Relaxed structures from a DFT study of these cases:
- tetrakis(dimethylamido)hafnium adsorbed on a full inhibitor layer of octylphosphonic acid (bound by OctPO3H2 + OH* → PC8H18O3* + H2O; 4.1 per nm²) on amorphous SiO2 with 4.1 OH per nm²
- the reaction [C8H17O3P]H* + Hf(NMe2)4 → [C8H17O3P]Hf(NMe2)3* + HNMe2 (Hf(NMe2)4 = tetrakis(dimethylamido)hafnium) at a full inhibitor layer of octylphosphonic acid (bound by OctPO3H2 + OH* → PC8H18O3* + H2O; 4.1 per nm²) on amorphous SiO2 with 4.1 OH per nm²
- tetrakis(dimethylamido)hafnium adsorbed on a full inhibitor layer of octylphosphonic acid (bound by OctPO3H2 + OH* → PC8H18O3* + H2O; 4.1 per nm²), less one molecule per cell, on amorphous SiO2 with 4.1 OH per nm²
- the reaction [C8H17O3P]H* + Hf(NMe2)4 → [C8H17O3P]Hf(NMe2)3* + HNMe2 (Hf(NMe2)4 = tetrakis(dimethylamido)hafnium) at a full inhibitor layer of octylphosphonic acid (bound by OctPO3H2 + OH* → PC8H18O3* + H2O; 4.1 per nm²), less one molecule per cell, on amorphous SiO2 with 4.1 OH per nm²
- the reaction O-H* + Hf(NMe2)4 → O-Hf(NMe2)3* + HNMe2 (Hf(NMe2)4 = tetrakis(dimethylamido)hafnium) at a full inhibitor layer of octylphosphonic acid (bound by OctPO3H2 + OH* → PC8H18O3* + H2O; 4.1 per nm²), less one molecule per cell, on amorphous SiO2 with 4.1 OH per nm²

They can include metastable forms and reference structures, such as a clean host or a free molecule. Learned potentials proposed many of the starting structures, and made any amorphous part.

A slab (C56H138HfN4O72P6Si29), relaxed in r2SCAN+rVV10 with the first 34 atoms held:
306
Lattice="12.0481 0 0 -0.1842 12.0409 0 0 0 37.5" pbc="T T F"
H 6.495 8.504 6
H 1.397 2.37 6.221
H 5.891 4.253 6.189
H 11.44 11.547 6.236
O 0.269 11.591 6.618
O 0.771 2.226 6.933
O 8.161 3.645 7.092
H 10.633 4.226 7.212
Si 6.606 3.958 7.436
Si 6.571 8.685 7.449
Si 0.771 0.764 7.654
O 7.192 10.182 7.744
H 2.94 4.14 7.884
Si 9.444 3.98 8.027
O 5.941 2.668 8.148
O 7.549 7.546 8.092
O 5.076 8.57 8.086
O 2.237 0.405 8.21
O 6.488 5.182 8.481
O 9.145 0.083 8.704
O 11.695 0.874 8.784
O 9.067 5.368 8.81
O 3.884 10.753 8.875
O 9.703 2.679 8.951
Si 7.654 6.183 8.968
Si 7.948 10.878 9.001
Si 3.326 0.06 9.347
Si 10.2 1.178 9.301
Si 4.285 9.267 9.312
O 8.806 9.659 9.647
O 2.968 8.441 9.835
O 6.863 11.426 10.101
O 5.329 9.28 10.562
O 2.308 11.819 10.685
Si 2.987 4.296 9.329
O 2.929 5.887 9.486
O 4.468 1.173 9.666
Si 5.357 2.532 9.685
O 4.371 3.767 9.975
O 1.786 3.557 10.132
O 7.351 6.426 10.549
Si 2.824 7.03 10.592
O 10.282 1.075 10.906
O 6.465 2.653 10.903
Si 9.218 9.472 11.204
O 1.391 6.858 11.333
O 10.721 9.982 11.427
O 11.701 3.241 11.52
O 4.138 7.012 11.557
O 8.994 3.178 11.734
Si 1.27 3.314 11.652
O 8.997 7.979 11.745
Si 7.114 11.463 11.69
Si 10.404 2.366 11.887
Si 4.95 8.39 11.902
Si 7.664 7.077 12.001
Si 1.997 0.31 12.124
Si 7.573 2.466 12.089
O 8.262 10.425 12.081
O 7.82 0.868 12.153
O 1.959 1.94 12.219
O 0.297 11.864 12.3
O 6.393 7.993 12.505
O 1.622 4.6 12.593
O 5.83 11.07 12.593
Si 11.45 10.603 12.721
Si 1.11 6.137 12.77
O 3.889 9.203 12.829
O 7.943 6.064 13.216
O 0.321 9.386 13.242
O 11.618 6.174 13.318
O 2.708 11.604 13.262
O 10.618 1.849 13.389
O 7.329 2.826 13.688
O 1.867 7.162 13.798
O 10.39 11.216 13.806
Si 3.293 10.239 13.924
Si 5.887 11.172 14.215
Si 10.352 0.663 14.432
Si 1.093 8.497 14.354
O 6.249 0.673 14.506
O 4.061 4.841 14.52
O 7.164 10.267 14.715
H 3.136 4.657 14.843
Si 11.066 6.658 14.79
O 9.531 7.032 14.791
Si 7.432 1.692 14.865
O 6.314 5.705 14.933
Si 7.939 6.369 14.857
O 2.239 9.49 14.909
O 4.538 10.628 14.873
O 8.844 0.894 14.988
O -0.068 7.919 15.324
O 7.298 7.853 15.424
O 1.638 4.478 15.517
H 9.837 9.464 15.537
O 11.467 0.887 15.598
P 4.991 5.414 15.636
H 4.462 7.731 15.56
O 11.347 5.472 15.89
P 7.523 9.295 15.879
O 8.422 5.349 16.106
H 3.167 6.765 16.233
C 4.25 6.925 16.27
O 7.015 2.144 16.391
C 9.169 9.636 16.378
P 0.551 4.713 16.492
H 9.192 10.708 16.592
H 4.653 2.914 16.846
O 5.139 4.425 16.782
P 11.809 0.221 17.003
O 4.593 1.918 17.003
H 10.911 3.426 17.031
O 6.55 9.548 17.039
O 11.653 10.793 16.988
H 1.574 1.828 17.122
O 9.43 3.297 17.119
O 11.937 3.426 17.063
O 5.877 11.906 17.117
H 2.071 0.139 17.246
H 6.264 10.54 17.155
P 6.002 1.335 17.332
P 8.657 4.555 17.415
H 3.9 9.291 17.397
H 6.426 4.391 17.516
H 10.671 8.695 17.532
C 1.328 0.871 17.577
H 1.479 6.604 17.634
H 9.131 7.85 17.606
C 9.595 8.839 17.62
H 10.209 1.601 17.651
C 4.697 7.304 17.682
H 5.776 7.47 17.69
O 10.638 0.772 17.937
C 1.124 5.614 17.933
H 3.128 4.806 18.047
O 7.273 4.367 18.099
H 10.364 6.034 18.246
C 3.972 8.55 18.2
H 4.515 6.46 18.352
H 2.938 8.275 18.444
H 0.274 5.768 18.603
H 1.904 3.764 18.736
C 2.216 4.811 18.65
C 9.521 5.496 18.682
H 9.555 10.61 18.818
C 9.273 9.558 18.93
H 8.021 0.266 19.025
C 6.381 1.669 19.042
H 8.508 1.949 19.034
C 1.307 0.947 19.11
H 8.822 6.24 19.072
H 8.191 9.536 19.106
H 5.473 9.822 19.09
H 3.311 1.703 19.338
H 6.178 2.711 19.294
H -0.077 8.622 19.308
H 0.783 1.86 19.418
H 10.689 3.826 19.389
C 4.629 9.21 19.419
H 2.997 12.001 19.405
H 0.717 0.118 19.518
C 7.787 1.246 19.454
H 5.636 1.051 19.556
C 2.692 0.888 19.73
C 9.978 4.549 19.802
H 3.915 9.903 19.874
H 11.721 10.253 19.869
C 2.505 5.344 20.048
H 2.675 6.426 20.006
H 5.814 7.523 20.016
C 10.004 8.993 20.146
C 11.516 9.205 20.118
H 9.12 3.966 20.156
H 4.629 5.005 20.26
H 9.788 7.925 20.259
H 3.641 3.581 20.529
C 5.139 8.247 20.481
H 11.428 5.909 20.643
C 3.692 4.661 20.718
H 1.612 5.202 20.67
H 2.102 8.472 20.66
H 4.309 7.664 20.901
H 9.458 11.886 20.891
C 7.954 1.176 20.967
H 10.075 1.535 20.977
C 10.623 5.251 20.992
H 9.604 9.475 21.049
H 6.752 9.474 21.206
H 1.85 10.124 21.172
C 2.658 0.936 21.253
H 7.243 0.449 21.379
C 9.371 0.792 21.373
H 7.692 2.145 21.414
C 0.138 8.855 21.439
C 1.642 9.083 21.444
H 4.74 1.375 21.549
H 11.879 3.575 21.474
H 9.892 5.901 21.487
H 6.886 6.32 21.476
H 4.188 11.706 21.515
H 1.912 0.221 21.625
H 2.311 1.925 21.585
C 5.872 8.956 21.613
H -0.066 7.808 21.696
H 8.194 7.446 21.837
C 4.008 0.632 21.887
C 11.181 4.247 21.994
H 5.228 9.74 22.029
C 3.722 4.893 22.223
H 11.734 9.451 22.241
C 7.307 6.962 22.253
H 10.365 3.606 22.353
H 3.744 5.97 22.426
H 4.953 3.173 22.542
H 2.778 4.525 22.646
H 5.823 4.686 22.687
C 6.306 8.009 22.727
H 0.647 5.528 22.845
C 2.272 8.762 22.792
H 3.348 8.946 22.797
H 11.163 11.521 22.775
C 9.555 0.667 22.879
H 11.636 1.201 22.893
C 4.876 4.193 22.933
H 7.63 6.315 23.072
H 5.421 7.511 23.14
H 2.112 7.712 23.057
C 11.891 4.865 23.192
C 10.998 0.393 23.275
H 8.722 11.909 23.264
C 3.976 0.616 23.407
H 9.216 1.591 23.368
H 10.368 7.682 23.41
H 1.17 3.221 23.545
H 6.739 8.584 23.553
H 1.826 9.368 23.585
H 5.971 1.356 23.702
H 11.197 5.504 23.75
H 5.675 11.651 23.696
H 3.168 11.823 23.75
H 3.482 1.528 23.766
C 5.354 0.518 24.049
H 10.053 9.338 23.962
C 0.43 3.8 24.112
H 8.804 8.1 24.124
C 9.885 8.274 24.2
H 9.181 5.137 24.329
H 11.688 3.089 24.384
C 4.702 4.127 24.447
H 7.724 4.161 24.577
H 0.898 11.314 24.641
H 3.749 3.633 24.666
H 3.993 6.168 24.734
C 11.205 0.255 24.778
H 1.183 1.015 24.862
H 5.48 3.484 24.871
H 5.724 5.952 25.02
H 0.343 7.628 25.004
C 8.63 4.551 25.068
H 1.718 5.191 25.135
C 4.743 5.482 25.137
H 10.461 11.425 25.141
C 0.625 0.123 25.155
H 10.768 1.124 25.286
H 9.253 3.68 25.331
H 7.035 10.282 25.336
C 1.065 4.346 25.388
N 10.364 7.933 25.524
H -0.059 9.278 25.5
C 5.288 0.52 25.57
C 11.768 8.218 25.694
H 1.714 3.581 25.827
H 4.728 1.387 25.93
H 5.334 8.542 25.933
H 4.603 11.664 25.943
H 6.283 0.555 26.018
H 11.39 5.516 26.027
H 8.648 10.166 26.063
H 4.55 5.385 26.207
N 8.312 5.354 26.225
C 7.584 9.989 26.245
H 0.578 12.017 26.228
C 0.037 4.775 26.428
N 7.345 8.607 26.601
Hf 8.874 7.257 26.723
H 0.033 7.987 26.713
H 11.495 3.915 26.759
H 6.626 4.215 26.832
C 5.94 8.359 26.835
H 7.263 10.673 27.045
H 5.773 7.322 27.136
C 7.585 4.587 27.219
H 0.515 5.211 27.308
H 8.163 3.714 27.559
H 5.545 9.009 27.63
H 7.369 5.198 28.103
H 10.234 5.259 28.538
N 9.519 7.233 28.651
H 8.847 9.16 29.143
C 10.139 6.073 29.26
H 11.145 6.303 29.639
C 9.339 8.303 29.61
H 10.301 8.644 30.02
H 9.549 5.699 30.111
H 8.72 7.984 30.462

A slab (C56H138HfN4O72P6Si29), relaxed in r2SCAN+rVV10 with the first 34 atoms held:
306
Lattice="12.0481 0 0 -0.1842 12.0409 0 0 0 37.5" pbc="T T F"
H 6.495 8.504 6
H 1.397 2.37 6.221
H 5.891 4.253 6.189
H 11.44 11.547 6.236
O 0.269 11.591 6.618
O 0.771 2.226 6.933
O 8.161 3.645 7.092
H 10.633 4.226 7.212
Si 6.606 3.958 7.436
Si 6.571 8.685 7.449
Si 0.771 0.764 7.654
O 7.192 10.182 7.744
H 2.94 4.14 7.884
Si 9.444 3.98 8.027
O 5.941 2.668 8.148
O 7.549 7.546 8.092
O 5.076 8.57 8.086
O 2.237 0.405 8.21
O 6.488 5.182 8.481
O 9.145 0.083 8.704
O 11.695 0.874 8.784
O 9.067 5.368 8.81
O 3.884 10.753 8.875
O 9.703 2.679 8.951
Si 7.654 6.183 8.968
Si 7.948 10.878 9.001
Si 3.326 0.06 9.347
Si 10.2 1.178 9.301
Si 4.285 9.267 9.312
O 8.806 9.659 9.647
O 2.968 8.441 9.835
O 6.863 11.426 10.101
O 5.329 9.28 10.562
O 2.308 11.819 10.685
Si 2.986 4.295 9.33
O 2.927 5.885 9.488
O 4.47 1.172 9.666
Si 5.358 2.531 9.685
O 4.37 3.765 9.975
O 1.784 3.555 10.132
O 7.351 6.427 10.549
Si 2.825 7.03 10.594
O 10.284 1.071 10.906
O 6.47 2.655 10.899
Si 9.223 9.474 11.202
O 1.392 6.863 11.336
O 10.726 9.982 11.423
O 11.702 3.233 11.529
O 4.14 7.012 11.558
O 9.002 3.169 11.742
Si 1.271 3.314 11.653
O 9 7.981 11.74
Si 7.116 11.46 11.69
Si 10.409 2.354 11.897
Si 4.95 8.391 11.902
Si 7.666 7.082 11.998
Si 1.998 0.311 12.125
Si 7.575 2.464 12.086
O 8.267 10.426 12.081
O 7.818 0.866 12.152
O 1.962 1.941 12.22
O 0.298 11.862 12.306
O 6.394 7.995 12.506
O 1.619 4.604 12.589
O 5.836 11.056 12.595
Si 11.453 10.598 12.722
Si 1.108 6.141 12.771
O 3.887 9.202 12.829
O 7.952 6.074 13.214
O 0.326 9.381 13.237
O 11.615 6.186 13.318
O 2.712 11.607 13.261
O 10.63 1.831 13.399
O 7.328 2.825 13.683
O 1.868 7.163 13.801
O 10.39 11.2 13.81
Si 3.293 10.241 13.923
Si 5.889 11.166 14.216
Si 10.354 0.645 14.441
Si 1.095 8.499 14.356
O 6.252 0.669 14.497
O 4.071 4.849 14.502
O 7.161 10.262 14.732
H 3.143 4.667 14.815
Si 11.065 6.67 14.79
O 9.531 7.055 14.803
Si 7.434 1.69 14.857
O 6.309 5.733 14.927
Si 7.941 6.379 14.851
O 2.238 9.497 14.91
O 4.539 10.626 14.873
O 8.843 0.888 14.987
O -0.066 7.926 15.33
O 1.646 4.502 15.477
O 7.302 7.852 15.457
O 11.463 0.843 15.619
P 4.99 5.423 15.628
H 4.436 7.735 15.575
H 9.815 9.481 15.666
O 11.351 5.475 15.882
P 7.488 9.298 15.913
O 8.433 5.304 16.043
H 3.143 6.742 16.208
C 4.222 6.918 16.27
O 7.006 2.148 16.376
P 0.557 4.699 16.457
C 9.109 9.662 16.475
H 9.117 10.738 16.674
H 4.638 2.924 16.808
O 5.147 4.429 16.768
P 11.802 0.187 17.031
O 4.572 1.927 16.953
H 10.924 3.393 16.962
O 11.95 3.388 16.977
O 6.466 9.537 17.036
O 11.619 10.76 17.041
O 9.443 3.278 17.085
O 5.857 11.918 17.113
H 2.078 0.107 17.197
H 1.564 1.796 17.181
H 6.195 10.531 17.154
P 5.977 1.349 17.307
P 8.677 4.543 17.367
H 3.751 9.24 17.391
H 6.446 4.391 17.489
C 1.339 0.813 17.588
H 1.486 6.553 17.646
H 10.225 1.601 17.663
C 4.63 7.293 17.696
H 5.702 7.495 17.727
H 8.988 7.908 17.747
H 10.557 8.704 17.691
C 9.484 8.883 17.747
C 1.121 5.56 17.924
O 10.653 0.778 17.966
H 3.109 4.709 18.04
O 7.298 4.375 18.065
H 10.368 6.07 18.158
C 3.85 8.512 18.202
H 4.462 6.439 18.356
H 2.826 8.196 18.44
C 2.202 4.749 18.65
C 9.555 5.502 18.612
H 0.264 5.709 18.586
H 1.863 3.713 18.766
H 8.477 2.017 18.926
H 9.533 10.664 18.915
H 8.012 0.33 18.98
C 6.357 1.711 19.007
H 8.845 6.218 19.031
C 9.146 9.646 19.027
C 1.361 0.809 19.124
H 8.057 9.728 19.128
H 5.244 9.905 19.082
H 3.346 0.026 19.329
H 3.275 1.773 19.329
H 6.14 2.752 19.251
H 10.802 3.872 19.276
C 7.779 1.318 19.39
C 4.459 9.221 19.418
H 5.635 1.085 19.542
H 0.756 1.645 19.494
H 0.692 11.94 19.498
H 11.665 8.347 19.612
C 2.766 0.878 19.704
C 10.066 4.558 19.708
H 2.683 6.402 19.941
H 3.689 9.853 19.877
C 2.511 5.324 20.026
H 5.832 7.68 20.049
H 11.612 10.045 20.005
H 9.239 3.931 20.061
H 4.638 5.024 20.245
C 9.734 9.046 20.305
C 11.262 9.061 20.341
H 9.368 8.023 20.453
C 5.057 8.32 20.49
H 3.678 3.592 20.564
H 11.451 5.979 20.567
C 3.709 4.678 20.715
H 1.626 5.21 20.663
H 10.116 1.663 20.827
H 9.506 12.015 20.769
C 7.998 1.29 20.895
C 10.687 5.266 20.904
H 4.293 7.641 20.89
H 1.689 8.043 20.978
C 2.774 0.868 21.23
H 9.358 9.623 21.161
H 6.383 9.847 21.227
C 9.429 0.922 21.254
H 7.744 2.269 21.328
H -0.003 3.655 21.332
H 7.307 0.57 21.351
H 9.927 5.863 21.422
H 1.679 9.746 21.377
H 4.502 11.946 21.404
H 4.759 1.653 21.482
H 2.177 0.021 21.593
H 2.269 1.77 21.606
C 5.671 9.115 21.634
C 1.327 8.765 21.719
C 11.85 8.757 21.714
C 4.177 0.786 21.816
C 11.306 4.266 21.872
H 11.489 7.784 22.071
H 4.888 9.703 22.133
H 10.531 3.563 22.203
C 3.734 4.967 22.212
H 7.197 7.704 22.169
H 3.61 6.044 22.376
H 11.483 9.495 22.439
H 11.252 11.647 22.528
H 5.216 3.457 22.552
H 5.845 5.09 22.616
C 9.666 0.801 22.75
H 11.755 1.314 22.73
H 2.858 4.491 22.67
C 6.376 8.242 22.661
H 0.723 5.563 22.766
C 4.992 4.467 22.913
H 5.679 7.475 23.014
H 3.026 8.46 23.048
C 11.117 0.496 23.087
C 11.967 4.891 23.091
C 1.933 8.447 23.08
H 9.019 0.013 23.16
C 4.219 0.72 23.336
H 9.358 1.729 23.252
H 1.622 7.459 23.431
H 1.223 3.234 23.532
H 9.115 4.837 23.484
H 7.612 9.805 23.51
H 5.991 11.883 23.451
H 6.176 1.588 23.561
H 11.242 5.518 23.624
H 3.491 11.872 23.679
H 3.683 1.583 23.754
C 6.91 9.034 23.844
H 1.616 9.172 23.835
C 5.639 0.691 23.891
H 8.643 6.487 23.929
C 0.476 3.85 24.051
H 7.484 5.158 24.074
C 8.538 5.435 24.206
H 9.993 8.948 24.238
H 11.72 3.161 24.335
H 0.922 11.132 24.332
C 4.864 4.424 24.435
H 6.098 9.541 24.374
C 11.357 0.268 24.572
H 1.405 0.806 24.583
H 7.431 8.402 24.568
H 3.994 3.806 24.685
H 3.915 6.375 24.653
H 5.731 3.905 24.86
H 10.921 7.585 24.874
H 10.54 11.483 24.911
C 0.583 12.013 24.883
H 1.896 5.133 25.028
H 5.641 6.37 25.019
H 11.026 1.149 25.136
C 4.719 5.788 25.102
C 10.497 8.565 25.14
H 9.685 3.236 25.231
C 1.088 4.447 25.309
C 5.686 0.595 25.409
H 11.346 9.232 25.355
N 8.986 5.21 25.562
H 6.714 0.568 25.778
H 2.352 2.741 25.773
H 8.007 3.343 25.792
H 0.329 5.052 25.82
H 8.497 10.215 25.849
H 4.997 11.732 25.761
H 5.187 1.452 25.871
C 9.006 3.8 25.888
H 0.751 11.83 25.947
H 4.493 5.682 26.165
C 1.616 3.384 26.263
N 9.587 8.451 26.262
H 0.806 2.739 26.614
C 9.036 9.721 26.671
H 9.34 3.637 26.919
Hf 9.485 6.571 27.002
H 9.823 10.414 27.004
H 2.095 3.827 27.139
H 0.332 7.758 27.228
H 6.685 5.212 27.395
H 8.334 9.581 27.494
H 1.268 6.296 27.571
C 0.424 6.914 27.916
N 11.24 6.16 27.974
C 6.807 5.684 28.372
N 8.049 6.423 28.428
H 5.94 6.34 28.54
H 0.062 4.316 28.572
C 11.346 5.041 28.889
H 0.701 7.315 28.903
H 10.392 4.51 28.967
H 6.769 4.896 29.14
C 8.261 7.029 29.728
H 9.226 7.546 29.761
H 11.614 5.375 29.904
H 7.478 7.763 29.969
H 8.262 6.277 30.532

A slab (C56H138HfN4O72P6Si29), relaxed in r2SCAN+rVV10 with the first 34 atoms held:
306
Lattice="12.0481 0 0 -0.1842 12.0409 0 0 0 37.5" pbc="T T F"
H 6.495 8.504 6
H 1.397 2.37 6.221
H 5.891 4.253 6.189
H 11.44 11.547 6.236
O 0.269 11.591 6.618
O 0.771 2.226 6.933
O 8.161 3.645 7.092
H 10.633 4.226 7.212
Si 6.606 3.958 7.436
Si 6.571 8.685 7.449
Si 0.771 0.764 7.654
O 7.192 10.182 7.744
H 2.94 4.14 7.884
Si 9.444 3.98 8.027
O 5.941 2.668 8.148
O 7.549 7.546 8.092
O 5.076 8.57 8.086
O 2.237 0.405 8.21
O 6.488 5.182 8.481
O 9.145 0.083 8.704
O 11.695 0.874 8.784
O 9.067 5.368 8.81
O 3.884 10.753 8.875
O 9.703 2.679 8.951
Si 7.654 6.183 8.968
Si 7.948 10.878 9.001
Si 3.326 0.06 9.347
Si 10.2 1.178 9.301
Si 4.285 9.267 9.312
O 8.806 9.659 9.647
O 2.968 8.441 9.835
O 6.863 11.426 10.101
O 5.329 9.28 10.562
O 2.308 11.819 10.685
Si 2.985 4.292 9.331
O 2.917 5.882 9.494
O 4.469 1.172 9.666
Si 5.358 2.531 9.687
O 4.371 3.766 9.975
O 1.785 3.543 10.128
O 7.348 6.424 10.547
Si 2.82 7.032 10.595
O 10.282 1.074 10.905
O 6.465 2.645 10.908
Si 9.214 9.471 11.205
O 1.388 6.866 11.339
O 10.716 9.976 11.429
O 11.698 3.24 11.525
Si 1.268 3.31 11.649
O 4.135 7.015 11.559
O 8.992 3.173 11.748
O 8.999 7.975 11.74
Si 7.108 11.463 11.69
Si 10.403 2.361 11.892
Si 4.951 8.389 11.904
Si 7.668 7.074 11.997
Si 1.991 0.307 12.123
Si 7.571 2.458 12.096
O 8.246 10.414 12.082
O 7.826 0.862 12.155
O 1.952 1.936 12.222
O 0.292 11.856 12.295
O 6.393 7.983 12.505
O 1.626 4.601 12.582
O 5.813 11.098 12.591
Si 11.453 10.591 12.722
Si 1.115 6.136 12.774
O 3.906 9.207 12.846
O 7.963 6.055 13.203
O 0.33 9.376 13.24
O 11.625 6.164 13.33
O 2.696 11.598 13.263
O 10.626 1.837 13.391
O 7.316 2.805 13.696
O 1.873 7.157 13.806
O 10.394 11.199 13.808
Si 3.286 10.239 13.933
Si 5.872 11.164 14.214
Si 10.355 0.647 14.429
Si 1.096 8.491 14.361
O 4.077 4.867 14.465
O 6.261 0.646 14.573
O 7.108 10.192 14.681
H 3.153 4.674 14.786
Si 7.964 6.324 14.844
Si 11.083 6.647 14.806
O 9.546 7.019 14.818
Si 7.444 1.681 14.88
O 6.343 5.662 14.937
O 2.241 9.484 14.919
O 4.518 10.654 14.888
O 8.846 0.873 14.976
O -0.063 7.918 15.334
O 7.306 7.794 15.444
O 1.683 4.48 15.471
O 11.447 0.878 15.609
P 5.016 5.344 15.619
H 9.765 9.476 15.593
H 4.501 7.677 15.73
O 11.397 5.462 15.903
P 7.454 9.252 15.874
O 8.496 5.195 15.976
O 7.079 2.152 16.413
H 3.222 6.66 16.368
C 4.307 6.814 16.375
C 9.067 9.677 16.404
P 0.596 4.656 16.455
H 9.049 10.76 16.557
H 1.797 1.375 16.663
H 4.666 2.757 16.749
O 5.156 4.282 16.697
O 4.661 1.765 16.935
O 11.982 3.329 16.927
O 11.603 10.762 16.944
P 11.806 0.189 16.997
H 10.964 3.361 16.985
O 6.418 9.466 16.992
O 9.473 3.261 17.207
H 6.242 10.462 17.193
H 2.872 11.564 17.269
O 6.129 11.904 17.292
P 6.098 1.33 17.378
H 6.473 4.351 17.447
P 8.705 4.544 17.369
C 1.358 0.835 17.504
H 10.524 8.754 17.639
H 10.243 1.592 17.71
H 1.529 6.456 17.747
C 9.456 8.958 17.7
C 4.815 7.059 17.797
H 5.893 7.244 17.772
H 8.94 7.996 17.765
H 4.006 9.061 17.788
O 10.683 0.76 17.977
O 7.303 4.447 18.04
C 1.15 5.452 17.965
C 2.125 11.785 18.034
H 10.395 6.102 18.108
H 3.155 4.646 18.166
H 1.577 10.854 18.206
H 1.155 1.584 18.269
H 4.679 6.148 18.384
C 4.118 8.23 18.491
H 1.891 3.538 18.648
H 0.274 5.575 18.607
C 9.553 5.585 18.569
C 2.196 4.589 18.688
H 3.101 7.929 18.775
H 9.539 10.81 18.751
H 8.842 6.343 18.906
C 9.153 9.804 18.931
C 6.298 1.868 19.069
H 6.067 2.93 19.147
H 8.068 9.902 19.056
H 3.51 1.121 19.159
C 3.005 0.164 19.322
H 8.439 2.051 19.331
H 10.712 3.972 19.439
H 5.807 9.194 19.404
H 11.535 8.213 19.549
H 3.607 11.472 19.545
H 5.475 1.332 19.557
H 11.722 9.948 19.591
H 7.802 0.452 19.686
C 4.875 8.717 19.727
C 7.597 1.523 19.789
C 9.992 4.729 19.767
H 9.124 4.178 20.147
C 2.342 4.997 20.148
C 11.291 9.104 20.143
H 2.578 6.066 20.206
C 9.775 9.282 20.221
H 4.289 9.495 20.231
H 5.796 6.84 20.252
C 2.09 0.29 20.539
H 1.523 1.23 20.498
H 9.305 8.336 20.522
H 1.157 11.529 20.532
H 4.393 4.489 20.599
H 1.369 4.874 20.641
H 11.505 6.044 20.581
H 3.273 3.14 20.729
C 5.21 7.628 20.738
H 1.897 9.421 20.817
C 3.385 4.213 20.935
C 10.583 5.547 20.907
H 1.524 7.715 20.918
H 9.545 9.998 21.017
H 4.285 7.15 21.087
H 9.892 6.352 21.174
C 7.473 1.892 21.266
H 7.358 2.981 21.358
C 1.392 8.671 21.438
C -0.096 8.985 21.509
H 7.024 5.574 21.644
H 6.928 8.595 21.599
H 6.541 1.462 21.659
C 2.877 0.23 21.842
H 3.71 0.945 21.796
H 9.575 1.831 21.765
H 11.535 3.869 21.872
C 5.978 8.162 21.942
H 3.159 11.279 21.927
H 8.713 0.333 22.075
C 8.627 1.426 22.143
C 10.862 4.697 22.138
H 11.454 8.202 22.094
H 11.8 9.919 22.068
C 3.249 4.452 22.436
H 8.259 6.549 22.449
H 5.41 8.989 22.388
H 9.924 4.23 22.466
H 3.273 5.533 22.63
C 7.287 6.068 22.585
H 3.118 8.39 22.737
H 2.252 4.114 22.754
C 2.049 8.604 22.81
H 4.345 2.69 22.956
H 0.364 5.931 22.973
C 6.245 7.097 23.004
C 2.049 0.501 23.09
H 1.662 1.53 23.058
H 5.293 4.158 23.063
H 9.454 8.584 23.109
H 0.982 11.888 23.091
H 5.299 6.597 23.236
H 9.454 10.347 23.234
C 4.303 3.738 23.275
H 7.409 5.29 23.343
C 11.461 5.486 23.293
H 1.933 9.551 23.346
H 1.593 7.824 23.428
H 10.798 6.328 23.538
H 7.96 9.439 23.529
C 8.433 1.83 23.601
H 8.405 2.927 23.674
C 9.043 9.428 23.683
H 7.445 1.486 23.937
H 6.567 7.573 23.938
H 5.832 11.051 24.148
H 10.491 1.624 24.209
H 0.313 3.812 24.307
C 2.833 0.293 24.38
H 3.707 0.955 24.381
H 3.047 11.313 24.396
H 9.514 0.195 24.497
C 9.499 1.292 24.546
C 11.687 4.648 24.543
H 4.442 9.006 24.661
C 4.03 3.784 24.779
H 10.736 4.191 24.849
H 11.359 8.678 24.808
H 3.515 5.901 24.906
H 11.168 10.435 24.933
H 3.02 3.396 24.961
N 9.367 9.338 25.09
C 6.137 11.036 25.208
H 4.715 3.099 25.291
H 5.188 5.54 25.326
H 8.964 6.295 25.274
C 10.789 9.472 25.315
H 7.153 11.454 25.257
C 4.161 5.171 25.4
H 1.149 5.919 25.392
C 1.996 0.538 25.626
H 1.583 1.551 25.625
C 0.211 5.447 25.706
C 4.801 9.092 25.699
H 5.472 11.728 25.75
H 0.969 11.885 25.674
H 7.691 5.19 25.831
N 6.108 9.699 25.764
H 11.571 6.266 25.949
C 9.291 1.72 25.994
H 9.299 2.815 26.052
H 4.827 8.086 26.125
C 8.429 5.942 26.159
H 8.291 1.409 26.324
H 4.051 9.68 26.253
H 11.024 9.425 26.383
H 2.581 0.419 26.541
H 3.888 5.154 26.458
Hf 7.896 9.045 26.468
H 11.347 1.429 26.612
H 1.172 3.795 26.733
H 9.152 5.416 26.806
N 7.798 7.045 26.844
H 10.292 0.049 26.941
C 10.343 1.142 26.932
C 0.454 4.593 26.943
H 11.575 4.119 27.278
H 0.847 5.183 27.773
H 6.255 5.916 27.759
H 10.207 1.493 27.957
C 7.072 6.606 28.02
N 8.329 10.008 28.21
H 6.805 11.445 28.202
H 6.63 7.461 28.544
H 9.912 8.666 28.551
H 7.728 6.085 28.736
C 7.648 11.126 28.821
C 9.452 9.554 29.002
H 8.318 11.99 28.951
H 10.234 10.325 29.091
H 7.254 10.868 29.817
H 9.146 9.276 30.023
